DFT results

1. amorphous Al₂O₃ with 7.2 OH/nm², reaction butanal → C4H7O* + H* (as an enolate), 1.11 nm² supercell, gas pressure 10 Pa: transition-state theory on ωB97M-V//r²SCAN+rVV10 (remark: r2SCAN+rVV10 missed its lab check on sticking probabilities; includes a surface proton's move; one patch of a glass that a learned potential made; the slab has a lower form; with estimated vibrations) log10 of the first-order rate constant for reaction of the adsorbed species, in s⁻¹, at 250 °C 1.4
2. In-Ga-Zn oxide (amorphous, 3:1:2 metal atomic ratio), In atom (neighbours O at 2.02, 2.07, 2.08, 2.22 and 2.33 Å; nearest metal Zn at 2.99 Å; 2.72 Å from the defect) at interstitial H (charge +1; as a hydroxyl; nearest metals In at 2.6 Å, In at 2.7 Å, In at 2.7 Å, Zn at 2.9 Å and Ga at 3.0 Å): LAK on r²SCAN geometries (remark: such values missed their lab check, which had only other elements; a learned potential made the glass; the structure isn't a minimum in HSE06) ¹¹⁵In NMR quadrupolar coupling parameter C_Q 194 MHz, electric field gradient asymmetry parameter 0.69
3. gas-phase dissociation MoMeCl2 → MoMeCl + Cl: r²SCAN-D4//ωB97X-D3(BJ) (remark: not checked against measurements) bond dissociation energy at 0 K 4.12 eV
4. the aqueous equilibrium [Ga(H2O)6]³⁺ + CHO2⁻ ⇌ [Ga(CHO2)(H2O)5]²⁺ + H2O, ligand, in any protonation state: formate: r²SCAN-D4/SMD//B3LYP-D4 with 12 explicit outer waters (remark: the same calculation in ωB97M-V/SMD missed its lab check; the method's mean absolute error on like measurements is 1.9 log units) log10 of the complex formation constant at 25 °C 2.6
5. reaction cyclo[CH(Si)CHCHCHCH]* → (Cp)* + Si* on Si-terminated TaSi2(10-12): r²SCAN+rVV10//rev-vdW-DF2 (remark: the same calculation in rev-vdW-DF2 missed its lab check) transition-state energy relative to the adsorbed reactant 1.15 eV
6. clean tungsten (110) surface, tris(dimethylamino)silane adsorbed on a full inhibitor layer of aniline (bound by aniline → C6H6N* + ½ H2; 2.0 per nm²), 1.48 nm² supercell, gas pressure 10 Pa: transition-state theory on optB88-vdW//r²SCAN+rVV10 (remark: not checked against measurements; its electronic state is in doubt; with estimated vibrations) log10 θeq of the intact molecule at 250 °C, neglecting reactions -4.7
7. W₅Si₃ (I4/mcm), point defect V_Si: DFT-PBEsol (remark: the same calculation in r2SCAN missed its lab check on diffusion in compounds; a lower path may exist) basal-plane migration energy 5.74 eV, Q⊥c (formation plus migration), stoichiometric crystal at 300 °C 6.63 eV
8. Pt at the Σ5 (310)[001] symmetric tilt grain boundary in bcc Mo, one solute atom per 0.78 nm²: DFT (r2SCAN) (remark: only its sign was checked against measurements) Δ(2γ_int) per solute atom in the Rice-Wang model, solute at its most stable site on either fracture surface (negative = embrittling) -0.84 eV, work of separation with solute minus that without, per area (solute at the most stable site of either fracture surface) -0.17 J m-2
9. unpassivated, adsorbate-free Si(001) surface, 2×1, reaction Ge2H6(g) → Ge2H5* + H* (dissociative adsorption; Ge2H5 goes to the Ge atom and H to the Si atom) at neighbouring atoms of two dimers in one row (bare Si and bare Ge), periodic surface cell, 2.36 nm²: rev-vdW-DF2//r²SCAN+rVV10 (remark: not checked against measurements) adsorption energy of the reactant before it reacts (negative values mean binding) -0.65 eV, reaction energy from separated reactants to product -1.87 eV
10. amorphous In-Zn oxide (In:Zn = 1:5), O atom (neighbours Zn at 1.95 Å (which has 4 O), Zn at 1.98 Å (4 O), Zn at 2.02 Å (4 O), Zn at 2.03 Å (4 O); 2.31 Å from the defect) at interstitial H (charge 0; as H on metal; nearest metals Zn at 1.7 Å, Zn at 1.7 Å, Zn at 2.4 Å, Zn at 2.7 Å and Zn at 2.8 Å): HSE06 on r²SCAN geometries (remark: a learned potential made the glass; this form is never the stable one in HSE06) s-orbital spin population in the atom's PAW sphere 0.007 electrons, np↑ − np↓ within the atomic PAW sphere 0.163 electrons
11. gaseous Hf(CH2Ph)Cl3, name: (benzyl)trichlorohafnium: PBE0-D3(BJ)//ωB97X-D3(BJ) (remark: not checked against measurements) IP_vert 8.44 eV, IP_ad (cation rearranges during geometry optimization) 7.55 eV, vertical EA 0.69 eV, adiabatic EA with rearrangement of the anion 1.11 eV, VDE (rearranged anion) 1.72 eV
12. interstitial H near the interface of amorphous Al2O3 on amorphous In3GaZn2O8, 0.2 Å into the amorphous Al2O3 from interface 2, bonded to 1 O at charge +1, bonded to 1 Ga at charge -1: hybrid DFT (HSE06) (remark: one site in one model; one charge is only metastable; the H stays a proton, with its electrons on the stack's own atoms; this method missed its lab check; includes rebonding) vertical trap level ET − EV(a-In₃GaZn₂O₈) for charge 0 → +1 1.28 eV, structural relaxation energy after vertical charging, q = 0 to q = +1 3.17 eV, configuration-coordinate difference ΔQ between the +1 and 0 charge states 10.4 amu^½ Å
13. hexagonal GaN, Fᵢ-V_Ga associate, charge +1, spin 3/2, about C3v symmetry, nucleus: Ga with 4 N at 1.94 to 1.96 Å, 4.71 Å from the atom with the most spin, mean of 6 alike: PBEsol on HSE06 geometries (remark: a state with opposed spins is lower; the ground state is unsure; the isotropic part lacks core polarization) ⁶⁹Ga isotropic hyperfine coupling 1.54 MHz, dipolar hyperfine coupling T(⁶⁹Ga) (A∥ = A_iso + 2T) 0.94 MHz
14. the reaction Nb(CO)2* → Nb(CO)* + CO* on Si-terminated NbSi2(10-12): RPBE//rev-vdW-DF2 (remark: this method puts whole depositions too far uphill; the surface itself rearranges) reaction energy at infinite separation of the adsorbed species 0.28 eV
15. CoSi₂ (Fm3̄m), freestanding nanowire (growth direction [110], diameter 0.62 nm), modeled as a periodic Co₃Si₆ cell of 9 atoms: RPBE on rescaled r²SCAN geometries (remark: not checked against measurements) energy per atom relative to the bulk crystal at 0 K 0.893 eV/atom, (E − E_bulk)/A at 0 K (A the nominal surface area) 1.72 J m-2
16. In-Ga-Zn oxide (amorphous, 1:1:4 metal atomic ratio), In atom (bonded to 5 O; 3.74 Å from the defect) at an O vacancy (charge +2; the missing O was bonded to 1 In, 1 Ga and 1 Zn; nearest metals In at 2.3 Å, Zn at 2.5 Å, Ga at 2.7 Å, In at 3.4 Å and In at 3.5 Å): LAK on r²SCAN geometries (remark: such values missed their lab check, which had only other elements; a learned potential made the glass) ¹¹⁵In NMR quadrupolar coupling parameter C_Q -146 MHz